Calculations on trigonal Nb1 S1 Se1 (space group No. 164) with r²SCAN+rVV10 yield a net magnetic moment μ of 0.3 μB per atom.

Calculations on cubic Cr1 Ru2 Sb1 (space group No. 225) with r²SCAN yield a net magnetic moment μ of 0.0 μB per atom.

With r²SCAN+rVV10, we obtain for monoclinic Ba4 Br2 Pt1 S1 (space group No. 10) a net magnetic moment μ of 0.2 μB per atom.

With r²SCAN, we obtain for orthorhombic Co1 Cu1 Ni14 (space group No. 38) a net magnetic moment μ of 0.7 μB per atom.

With r²SCAN+U, we obtain for BiCoF5 (space group C2/c) a net magnetic moment μ of 0.0 μB per atom.

With r²SCAN, we obtain for orthorhombic Al1 Nb1 V1 (space group No. 62) a net magnetic moment μ of 0.0 μB per atom.

With r²SCAN, we obtain for monoclinic La3 O10 Tc2 (space group No. 12) a net magnetic moment μ of 0.0 μB per atom.

Calculations on triclinic Fe1 Li2 Mg2 Mn1 O16 P4 (space group No. 1) with r²SCAN+U yield a net magnetic moment μ of 0.0 μB per atom.

Calculations on monoclinic Ag1 Al3 Sc6 (space group No. 11) with r²SCAN yield a net magnetic moment μ of 0.0 μB per atom.

Calculations on triclinic Cu1 Li1 O9 P3 (space group No. 2) with r²SCAN yield a net magnetic moment μ of 0.1 μB per atom.

Calculations on tetragonal Al1 Co2 W1 (space group No. 123) with r²SCAN yield a net magnetic moment μ of 0.0 μB per atom.

Calculations on monoclinic Hf1 Se6 Tl2 U2 (space group No. 12) with r²SCAN+rVV10 yield a net magnetic moment μ of 0.5 μB per atom.

Calculations on orthorhombic Cr1 In1 S3 Zr1 (space group No. 63) with r²SCAN yield a net magnetic moment μ of 0.0 μB per atom.

With r²SCAN, we obtain for trigonal Al2 Au4 Ti3 (space group No. 164) a net magnetic moment μ of 0.2 μB per atom.

With r²SCAN+U, we obtain for Na2MnF5 (space group P21/c) a net magnetic moment μ of 0.0 μB per atom.

With r²SCAN+rVV10, we obtain for tetragonal Br2 Cl4 Cs2 Re1 (space group No. 139) a net magnetic moment μ of 0.0 μB per atom.

With r²SCAN, we obtain for tetragonal Hf4 Ni1 Zn3 (space group No. 123) a net magnetic moment μ of 0.0 μB per atom.

Calculations on monoclinic Al3 Mg1 Sc6 (space group No. 11) with r²SCAN yield a net magnetic moment μ of 0.0 μB per atom.

With r²SCAN, we obtain for RhPd2In3 (space group P4/mmm) a net magnetic moment μ of 0.0 μB per atom.

Calculations on monoclinic C6H6Br2Cl2CuN4 (space group No. 15) with r²SCAN+rVV10 yield a net magnetic moment μ of 0.0 μB per atom.

With r²SCAN+U+rVV10, we obtain for Li2SrMnCl8 (space group P-1) a net magnetic moment μ of 0.0 μB per atom.

Calculations on orthorhombic Mg1 Np1 O4 (space group No. 65) with r²SCAN+U yield a net magnetic moment μ of 0.0 μB per atom.

With r²SCAN, we obtain for tetragonal ordered Hf0.5Zr0.5Cu (space group No. 123) a net magnetic moment μ of 0.4 μB per atom.

Calculations on LaMnO4 (space group I41/amd) with r²SCAN+U yield a net magnetic moment μ of 0.0 μB per atom.